Calculated properties

r²SCAN gives an O atom (bonded to 1 In and 2 Ga at 1.86 to 2.21 Å) in amorphous In-Ga-Zn oxide (In:Ga:Zn = 2:3:1) (defect-free, quenched sample 1) (remark: such values missed their lab check; a learned potential made the glass) an oxygen-17 quadrupolar coupling C_Q of 5.04 MHz and an asymmetry parameter of the nuclear quadrupole interaction of 0.37.

HSE06 on r2SCAN geometries gives an O atom (bonded to 3 In and 1 Ga; 3.32 Å from the defect) at interstitial H (charge -1; as H on metal; nearest metals In at 1.8 Å, In at 1.9 Å, In at 2.6 Å, Zn at 3.2 Å and In at 3.6 Å) in melt-quenched amorphous InGaZnO₄ (quench rate 270 K/ps) (remark: such values missed their lab check; a learned potential made the glass; usually not the lowest form at this charge) an oxygen-17 quadrupolar coupling C_Q of -2.75 MHz.

LAK on r2SCAN geometries predicts that an O atom (of a hydroxyl; neighbours In at 2.20 Å (which has 5 O), In at 2.27 Å (6 O), In at 2.42 Å (6 O); H at 0.970 Å; 0.97 Å from the defect) at interstitial H (charge +1; as a hydroxyl; nearest metals In at 2.6 Å, In at 2.7 Å, In at 2.7 Å, Zn at 2.8 Å and Ga at 3.2 Å) in amorphous multicomponent oxide with In, Ga and Zn cations in a mole ratio of 2:1:1 (remark: such values missed their lab check; a learned potential made the glass) has an oxygen-17 quadrupolar coupling C_Q of -6.51 MHz and an asymmetry parameter of the nuclear quadrupole interaction of 0.74.

LAK on r2SCAN geometries predicts that an O atom (bonded to 2 Ga and 1 Zn; 3.94 Å from the defect) at an O vacancy holding one H (charge -1; as H on metal; the missing O was bonded to 3 Ga; nearest metals Ga at 1.4 Å, Ga at 1.6 Å, Ga at 2.2 Å, Ga at 3.4 Å and Zn at 3.4 Å) in amorphous Ga-Zn-O with Ga:Zn = 2:1 (remark: such values missed their lab check; a learned potential made the glass; metals trap two of the electrons, and in HSE06 such forms are almost never as stable as charge +1; the sign means little, as η is near 1) has an oxygen-17 quadrupolar coupling C_Q of -3.79 MHz.

HSE06 on r2SCAN geometries gives an O atom (bonded to 1 In, 1 Ga and 1 Zn; 2.89 Å from the defect) at interstitial H (charge -1; as H on metal; nearest metals In at 1.9 Å, In at 1.9 Å, Zn at 3.5 Å, Zn at 3.5 Å and In at 3.6 Å) in amorphous In-Ga-Zn oxide (In:Ga:Zn = 4:2:3) (remark: such values missed their lab check; a learned potential made the glass; usually not the lowest form at this charge; includes a lasting rearrangement of the glass) an oxygen-17 quadrupolar coupling C_Q of 3.57 MHz.

r²SCAN predicts that an O atom (bonded to 2 Ga and 1 Zn; 3.90 Å from the defect) at interstitial H (charge +1; as a hydroxyl; nearest metals Zn at 2.2 Å, Zn at 2.4 Å, Zn at 2.4 Å, Ga at 2.6 Å and Zn at 2.8 Å) in amorphous multicomponent oxide with In, Ga and Zn cations in a mole ratio of 1:3:6 (remark: such values missed their lab check; a learned potential made the glass; includes a lasting rearrangement of the glass) has an oxygen-17 quadrupolar coupling C_Q of 5.01 MHz and an asymmetry parameter of the nuclear quadrupole interaction of 0.52.

r²SCAN predicts that an O atom (bonded to 1 Ga and 3 Zn at 1.85 to 2.10 Å) (the lower in coupling of 2 such) in amorphous multicomponent oxide with In, Ga and Zn cations in a mole ratio of 1:1:4 (undefected host, quenched structure no. 1) (remark: such values missed their lab check; a learned potential made the glass) has an oxygen-17 quadrupolar coupling C_Q of -1.94 MHz and an asymmetry parameter of the nuclear quadrupole interaction of 0.57.

r2SCAN with semicore states gives an O atom (bonded to 3 In and 1 Ga at 1.98 to 2.25 Å) in amorphous In-Ga-O with In:Ga = 3:1 (undefected host, quenched structure no. 3) (remark: such values missed their lab check; a learned potential made the glass) an oxygen-17 quadrupolar coupling C_Q of -2.48 MHz.

LAK on r2SCAN geometries gives an O atom (bonded to 1 In, 1 Ga and 2 Zn at 1.95 to 2.16 Å) in amorphous In-Ga-Zn oxide (In:Ga:Zn = 1:1:2) (defect-free, quenched sample 2) (remark: such values missed their lab check; a learned potential made the glass) an oxygen-17 quadrupolar coupling C_Q of -2.13 MHz.

r²SCAN gives an O atom (bonded to 1 Ga and 2 Zn; to 2 Ga and 2 Zn without the defect; 2.68 Å from the defect) at interstitial H (charge -1; as H on metal; nearest metals Zn at 1.8 Å, In at 1.8 Å, Ga at 2.6 Å, Zn at 2.9 Å and Zn at 3.0 Å) in amorphous multicomponent oxide with In, Ga and Zn cations in a mole ratio of 1:3:2 (remark: such values missed their lab check; a learned potential made the glass; usually not the lowest form at this charge) an oxygen-17 quadrupolar coupling C_Q of 3.94 MHz and an asymmetry parameter of the nuclear quadrupole interaction of 0.68.

HSE06 on r2SCAN geometries gives an O atom (bonded to 1 In and 3 Zn; 2.98 Å from the defect) at interstitial H (charge -1; as a hydroxyl; nearest metals Zn at 2.4 Å, Zn at 2.6 Å, In at 2.7 Å, In at 2.7 Å and Zn at 2.8 Å) in amorphous In-Ga-Zn oxide (In:Ga:Zn = 2:1:3) (remark: such values missed their lab check; a learned potential made the glass; it may ionize in a larger cell; metals trap two of the electrons, and in HSE06 such forms are almost never as stable as charge +1; includes a lasting rearrangement of the glass) an oxygen-17 quadrupolar coupling C_Q of 2.82 MHz.

LAK on r2SCAN geometries gives an O atom (bonded to 4 Zn; 2.99 Å from the defect) at an O vacancy (charge 0; the missing O was bonded to 4 Zn; nearest metals Zn at 1.6 Å, Zn at 1.7 Å, Zn at 1.7 Å, Zn at 1.9 Å and Zn at 3.7 Å) in amorphous Ga-Zn-O with Ga:Zn = 1:5 (remark: such values missed their lab check; a learned potential made the glass) an oxygen-17 quadrupolar coupling C_Q of -2.09 MHz.

r²SCAN predicts that an O atom (bonded to 3 Ga at 1.81 to 1.89 Å) in amorphous Ga2O3 (defect-free, quenched sample 1) (remark: such values missed their lab check; a learned potential made the glass) has an oxygen-17 quadrupolar coupling C_Q of 4.87 MHz and an asymmetry parameter of the nuclear quadrupole interaction of 0.17.

HSE06 on r2SCAN geometries predicts that an O atom (bonded to 3 Ga; 2.44 Å from the defect) at an O vacancy holding two H (charge +2; as one H on metal and a hydroxyl; the missing O was bonded to 3 Ga; nearest metals Ga at 2.0 Å, Ga at 2.2 Å, Ga at 2.6 Å, Ga at 3.2 Å and Ga at 3.4 Å) in amorphous In-Ga-O with In:Ga = 1:5 (remark: such values missed their lab check; a learned potential made the glass) has an oxygen-17 quadrupolar coupling C_Q of 7.06 MHz.

r²SCAN predicts that an O atom (bonded to 1 In and 2 Ga; 3.22 Å from the defect) at interstitial H (charge +1; as a hydroxyl; nearest metals Ga at 2.3 Å, Zn at 2.5 Å, Zn at 2.9 Å, In at 3.0 Å and In at 3.1 Å) in amorphous multicomponent oxide with In, Ga and Zn cations in a mole ratio of 2:2:1 (remark: such values missed their lab check; a learned potential made the glass) has an oxygen-17 quadrupolar coupling C_Q of -4.04 MHz and an asymmetry parameter of the nuclear quadrupole interaction of 0.89.

HSE06 on r2SCAN geometries predicts that an O atom (bonded to 1 In and 3 Zn; 2.84 Å from the defect) at an O vacancy holding one H (charge +1; as H on metal; the missing O was bonded to 1 In and 3 Zn; nearest metals Zn at 1.7 Å, In at 2.1 Å, Zn at 2.2 Å, Zn at 2.5 Å and Zn at 3.1 Å) in amorphous In-Zn oxide (In:Zn = 1:3) (remark: such values missed their lab check; a learned potential made the glass) has an oxygen-17 quadrupolar coupling C_Q of 3.02 MHz.